MgN2Zr in Fd-3m, #227; DFT-PBE; density 5.12 g cm⁻³; energy above the convex hull of competing phases 12 meV atom⁻¹; atomization energy per atom 5.91 eV atom⁻¹